{"compound": "Ba7YAu2Ga2", "space_group": "Imma", "system": "far pair", "method": "r2SCAN", "minimum Y–Y separation [Å]": 5.071}
{"compound": "YTa7Se4", "space_group": "Imm2", "system": "far pair", "method": "r2SCAN+D3(BJ)", "minimum Y–Y separation [Å]": 4.874}